Within DFT-LDA, MgPbSi₂Sb₄ (space group I4̄) (remark: doubtful: it relaxed to a cell whose proportions differ from the given one's by over 8%) is found to have an electronic density of states near the Fermi level (within about 0.2 eV) of 0.203 states/eV per atom.
Within r2SCAN+D3(BJ), InGaS₂ (space group R3m) (same cell size and shape as InGaSe₂) (remark: without LO-TO splitting) is found to have a highest optical phonon frequency at Γ of 309 cm-1.
Within MACE-MPA-0 (machine-learned potential), ScIn₂Ga₂N₅ (space group R3m) is found to have a volume of 14.1 Å³/atom.
Within PET-OMat-S (machine-learned potential), V6IrGa (space group Pm-3) is found to have an isotropic aggregate VP of 6.051 km s⁻¹, a polycrystalline transverse sound velocity of 3.243 km s⁻¹ and a Debye temperature derived from elastic moduli of 450.9 K.
ZnSnSeO₆ (space group P312) was studied in DFT-LDA, where its calculated energy band gap equals 1.00 eV.
Zr₃PbO₈ (space group P4̄3m) was studied in evGW0@r2SCAN, where its calculated energy band gap equals 3.76 eV.
In₅N₂PAs₂ (space group Imm2) was studied in MACE-MPA-0 (machine-learned potential), where its Voigt–Reuss–Hill shear modulus equals 27.01 GPa, its isotropic Young's modulus in the Voigt–Reuss–Hill (VRH) scheme equals 71.75 GPa, its Poisson's ratio (Hill) equals 0.328, its calculated Vickers hardness (empirical relation) equals 4.079 GPa, its isotropic aggregate VP equals 4.296 km s⁻¹ and its polycrystalline transverse sound velocity equals 2.173 km s⁻¹.
Within AM05, Ba₂SrRuO₆ (space group R3̄) (remark: not the ground state) is found to have a calculated energy band gap of 0.00 eV.
InVO4 (space group P2/c) (on the lattice of InTaO4) was studied in optB88-vdW, where its calculated min. direct gap equals 1.542 eV.
Pb₂SnF₈ (space group C2/m) was studied in MS-B86bl, where its mh* (harmonic average over directions) equals 1.889 m0.
BeZnTe₂ (space group Pmc2₁) was studied in LMBJ, where its calculated min. direct gap equals 2.673 eV.
Nb₂PdSi₂ (space group Immm) (under uniaxial strain of -0.75% in the [100] direction) was studied in PBEsol+DMFT, where its max. long-lived d moment (PM state) equals 0.047 μB, its largest instantaneous d-electron local moment equals 1.733 μB and its ratio of the quasiparticle effective mass to the band mass equals 1.094.
Within GGA-PBEsol, LiNa₂CuO₂ (space group I4/mmm) is found to have an elastic stiffness coefficient c33 of 257.6 GPa, an elastic stiffness coefficient c44 of 15.91 GPa, a Poisson's ratio (Hill) of 0.258, an isotropic aggregate VP of 5.575 km s⁻¹, a polycrystalline transverse sound velocity of 3.182 km s⁻¹ and a Debye temperature derived from elastic moduli of 438.1 K.
Within HISS, FePt₂Ni₂ (space group C2/m) is found to have an electronic density of states near the Fermi level (within about 0.4 eV) of 0.346 states/eV per atom, a spin polarization near EF of -7.63 % and a largest single-site spin moment (m_max) of 3.456 μB.
Within LAK, ScRhCuAl (space group F4̄3m) is found to have an electronic density of states near the Fermi level (within about 0.2 eV) of 0.537 states/eV per atom and a Fermi-surface average of vF of 5.473 10⁵ m/s.
NbZr₅C₆ (space group P3̄m1) was studied in PBEsol+DMFT, where its max. long-lived d moment (PM state) equals 0.064 μB, its largest instantaneous d-electron local moment equals 1.645 μB and its ratio of the quasiparticle effective mass to the band mass equals 1.021.
Zn₄HgO₅ (space group I4/m) was studied in r2SCAN meta-GGA, where its volume equals 10.7 Å³/atom.
Mg₂Sc₆C (space group Fm3̄m) was studied in MACE-MPA-0 (machine-learned potential), where its compression modulus equals 58 GPa.
Cd₂STe (space group I4̄2d) was studied in AM05, where its calculated energy band gap equals 0.69 eV.
Within MGGAC, BeMg₄Se₅ (space group I4̄) is found to have a calculated energy band gap of 4.25 eV.
Zn₃SeTe₂ (space group Imm2) was studied in PET-OMAD-S+D3(BJ) (machine-learned potential), where its minimum optical phonon frequency ω_min at the Γ point (imaginary modes negative) equals 48.98 cm-1, its average lattice thermal conductivity at 300 K equals 12.01 W/(m·K) and its isotropic average of the lattice thermal conductivity tensor at 300 K in the absence of isotopic disorder equals 12.41 W/(m·K).
Within GGA-PBEsol, TlSbF₄ (space group C2) (-1% (001) biaxial strain) (remark: doubtful: it relaxed to a cell whose proportions differ from the given one's by over 8%) is found to have a strain energy per atom of 0.269 meV/atom and a mean in-plane stress (negative in compression) of -0.224 GPa.
B₄PAs₂Sb (space group Pmm2) was studied in PET-OMat-S (machine-learned potential), where its Voigt–Reuss–Hill shear modulus equals 108.8 GPa, its isotropic Young's modulus in the Voigt–Reuss–Hill (VRH) scheme equals 252.1 GPa, its Poisson's ratio (Hill) equals 0.159, its calculated Vickers hardness (empirical relation) equals 16.42 GPa, its isotropic aggregate VP equals 7.338 km s⁻¹ and its polycrystalline transverse sound velocity equals 4.673 km s⁻¹.
Within GGA-PBEsol, YCu₃As₂ (space group P3̄m1) (same cell size and shape as YCu₃P₂) is found to have an electronic density of states near the Fermi level (within about 0.2 eV) of 0.091 states/eV per atom.
Within HSE06 hybrid DFT, tetragonal PbTiO₃ is found to have a calculated energy band gap of 2.98 eV.
MoRhPt2Al4 (space group P4mm) was studied in r2SCAN+SOC, where its E_form equals -0.76 eV/atom.
Within DFT-LDA, Ta₃NbPt (space group Cm) (remark: doubtful: it includes the strain energy of another functional's geometry) is found to have an excess enthalpy over a mechanical mixture of I4/m Ta₄Pt and I4/m Nb₄Pt of -1.771 meV/atom.
TiNb₂V₂N₅ (space group P3m1) was studied in GGA-PBEsol, where its E_form equals -1.35 eV/atom.
Within rVV10, GdFClI (space group R3m) is found to have a minimum optical phonon frequency ω_min at the Γ point (imaginary modes negative) of 76.26 cm-1.
Within r2SCAN meta-GGA, Ba₂Br₅ (space group Ibam) (-0.75% (001) biaxial strain) is found to have a cell length a of 8.598 Å, a b lattice parameter of 16.90 Å, a c lattice constant of 6.317 Å, a crystallographic density Dx of 4.879 g/cm³, a nearest-neighbor distance averaged over all atoms of 3.226 Å and a minimum distance from Br to its nearest neighbors of 3.159 Å.
Within DFT-LDA, InGa₂Al₂Sb₅ (space group I4̄m2) is found to have a calculated min. direct gap of 0.349 eV.
HfTi₂Pt₄Bi₄ (space group I4̄2m) (same cell size and shape as HfTi₂Pt₄Sb₄) was studied in r2SCAN meta-GGA, where its nearest-neighbor distance averaged over all atoms equals 2.653 Å and its avg. 1NN shell distance (Bi site) equals 2.841 Å.